First-principles data

| compound | symmetry | case | theory | cell volume per atom [A^3/atom] |
|---|---|---|---|---|
| Sc<sub>3</sub>NiGa<sub>3</sub>Si<sub>2</sub> | P-62m, hexagonal | - | WC | 15.9 |
| BaIrRhO<sub>6</sub> | P312, trigonal | under uniaxial strain of +0.5% in the [0001] direction | SevenNet-0 (machine-learned potential) | 15.6 |